Calculated properties

Rb2SiS3 (C2/m); r2SCAN meta-GGA; lattice thermal conductivity along a at 300 K by the Boltzmann equation in r2SCAN 0.61 W/(m K); lattice thermal conductivity along b at 300 K by the Boltzmann equation in r2SCAN 0.75 W/(m K); lattice thermal conductivity along c at 300 K by the Boltzmann equation in r2SCAN 0.54 W/(m K); free path beyond which half of the heat is carried at 300 K by the Boltzmann equation in r2SCAN 8.1 nm; mean lattice thermal conductivity with one isotope of each element at 300 K by the Boltzmann equation in r2SCAN 0.65 W/(m K); share of the heat-carrying phonons' scattering that is by four-phonon collisions at 300 K by the Boltzmann equation in r2SCAN 24.1 %